First-principles data

- orthorhombic strontium lanthanum iridium silicide (Sr₂LaIr₆Si₆) in Fmmm: PET-OMAD-S (machine-learned potential) transverse acoustic velocity v_T in polycrystalline form 2.981 km/s, θ_D from the mean sound velocity 378.8 K
- W3TaMo2Al2 in Pmm2: r2SCAN meta-GGA transverse acoustic velocity v_T in polycrystalline form 3.247 km/s, θ_D from the mean sound velocity 430.4 K
- orthorhombic FePtPd₆Ni₈ intermetallic in Cmmm: SevenNet-l3i5 (machine-learned potential) transverse acoustic velocity v_T in polycrystalline form 2.304 km/s, θ_D from the mean sound velocity 327.7 K
- tetragonal CsK₃Na₄Se₂Te₂ in I4mm: DFT (PBEsol) transverse acoustic velocity v_T in polycrystalline form 1.763 km/s, θ_D from the mean sound velocity 183.5 K
- monoclinic MgHgTeSe in Pm: PET-OMAD-S (machine-learned potential) transverse acoustic velocity v_T in polycrystalline form 1.410 km/s, θ_D from the mean sound velocity 151.3 K
- monoclinic AlGa₂PAs₂ in C2/m: DFT (PBEsol) transverse acoustic velocity v_T in polycrystalline form 2.274 km/s, θ_D from the mean sound velocity 291.8 K
- monoclinic SrHBr₂ in Pm: DFT (PBEsol) transverse acoustic velocity v_T in polycrystalline form 1.679 km/s, θ_D from the mean sound velocity 189.7 K
- hexagonal iron aluminum germanide (Fe₃Al₂Ge) in P6₃/mmc: DFT (PBEsol) transverse acoustic velocity v_T in polycrystalline form 3.389 km/s, θ_D from the mean sound velocity 487.0 K
- monoclinic Hg₆TeSSe₄ in Cm: PET-OMAD-S (machine-learned potential) transverse acoustic velocity v_T in polycrystalline form 1.276 km/s, θ_D from the mean sound velocity 139.4 K
- orthorhombic CsPbIBr₂ (cesium lead iodide dibromide) in Cmc2₁: r2SCAN meta-GGA transverse acoustic velocity v_T in polycrystalline form 1.164 km/s, θ_D from the mean sound velocity 111.7 K
- monoclinic silver aluminum gallium telluride (Ag₂AlGaTe₄) in Pc: PET-OMat-S (machine-learned potential) transverse acoustic velocity v_T in polycrystalline form 1.562 km/s, θ_D from the mean sound velocity 164.6 K
- In4GaScN6 in Pmm2: MACE-MPA-0 (machine-learned potential) transverse acoustic velocity v_T in polycrystalline form 2.867 km/s, θ_D from the mean sound velocity 386.6 K